Calculated properties

When VTi2GeSi5 in C2, No. 5 is calculated with PET-MAD-S 1.6 (machine-learned potential), the shear modulus (Hill average) is 118.4 GPa, the Young's modulus (Hill average) is 277.4 GPa, the Poisson's ratio (Hill average) is 0.171, the longitudinal speed of sound in a polycrystal is 7.841 km/s, the transverse speed of sound in a polycrystal is 4.939 km/s and the elastic Debye temperature is 676.9 K.
When TiVGe in P-62m is calculated with SevenNet-0 (machine-learned potential), the shear modulus (Hill average) is 40.43 GPa, the Young's modulus (Hill average) is 111.0 GPa, the energy relative to the P4/nmm structure is 54.30 meV/atom, the Poisson's ratio (Hill average) is 0.372, the longitudinal speed of sound in a polycrystal is 5.633 km/s and the transverse speed of sound in a polycrystal is 2.542 km/s.
When AuNi3 in Pm-3m is calculated with EAM (force field), the shear modulus (Hill average) is 49.67 GPa, the Young's modulus (Hill average) is 133.8 GPa, the elastic constant C11 is 182.9 GPa, the elastic constant C12 is 127.2 GPa, the elastic constant C44 is 73.12 GPa and the Poisson's ratio (Hill average) is 0.347.
When CuAu-ordered CuAlSe2 in P-4m2 is calculated with PET-OMAD-S (machine-learned potential), the shear modulus (Hill average) is 26.30 GPa, the Young's modulus (Hill average) is 70.22 GPa, the elastic constant C11 is 116.7 GPa, the elastic constant C12 is 38.32 GPa, the elastic constant C13 is 59.27 GPa and the elastic constant C33 is 91.76 GPa.
When Rh2Mo5Ta in P-4m2, No. 115 is calculated with MACE-MPA-0 (machine-learned potential), the shear modulus (Hill average) is 76.81 GPa, the Young's modulus (Hill average) is 210.1 GPa, the elastic constant C11 is 436.0 GPa, the elastic constant C12 is 197.8 GPa, the elastic constant C13 is 178.3 GPa and the elastic constant C33 is 398.1 GPa.
When PdTa in P4/mmm, No. 123 is calculated with PET-OMAD-S (machine-learned potential), the shear modulus (Hill average) is 91.09 GPa, the Young's modulus (Hill average) is 236.3 GPa, the elastic constant C11 is 345.9 GPa, the elastic constant C12 is 98.78 GPa, the elastic constant C13 is 130.9 GPa and the elastic constant C33 is 333.2 GPa.
We ran SevenNet-l3i5 (machine-learned potential) on Ca6Si2O in Fm-3m, No. 225 and found that its shear modulus (Hill average) is 27.22 GPa, its Young's modulus (Hill average) is 67.66 GPa, its elastic constant C11 is 71.52 GPa, its elastic constant C12 is 30.05 GPa, its elastic constant C44 is 32.65 GPa and its Poisson's ratio (Hill average) is 0.243.
We ran DFT (PBEsol) on W2PbBaO8 in I-4m2, No. 119 and found that its shear modulus (Hill average) is 13.37 GPa, its Young's modulus (Hill average) is 37.44 GPa, its elastic constant C11 is 103.1 GPa, its elastic constant C12 is 28.27 GPa and its elastic constant C13 is 42.37 GPa.
When InAgPdMg in F-43m, No. 216 is calculated with MACE-MPA-0 (machine-learned potential), the shear modulus (Hill average) is 23.56 GPa, the Young's modulus (Hill average) is 64.65 GPa, the elastic constant C11 is 94.99 GPa, the elastic constant C12 is 78.94 GPa, the elastic constant C44 is 46.59 GPa and the Poisson's ratio (Hill average) is 0.372.
When Zn3V2Nb in C2/m, No. 12 is calculated with PET-OMAD-S (machine-learned potential), the shear modulus (Hill average) is 48.56 GPa, the Young's modulus (Hill average) is 131.7 GPa, the Poisson's ratio (Hill average) is 0.356, the longitudinal speed of sound in a polycrystal is 5.279 km/s, the transverse speed of sound in a polycrystal is 2.495 km/s and the elastic Debye temperature is 347.9 K.
We ran PET-OMAD-S (machine-learned potential) on Sn2CdPbSe4 in P2/m, No. 10 and found that its shear modulus (Hill average) is 20.72 GPa, its Young's modulus (Hill average) is 55.18 GPa, its Poisson's ratio (Hill average) is 0.332, its longitudinal speed of sound in a polycrystal is 3.426 km/s, its transverse speed of sound in a polycrystal is 1.719 km/s and its elastic Debye temperature is 194.2 K.
When SnNi2In in P4/mmm, No. 123 is calculated with PET-OMat-S (machine-learned potential), the shear modulus (Hill average) is 24.52 GPa, the Young's modulus (Hill average) is 68.60 GPa, the elastic constant C11 is 150.5 GPa, the elastic constant C12 is 87.78 GPa, the elastic constant C13 is 100.6 GPa and the elastic constant C33 is 136.6 GPa.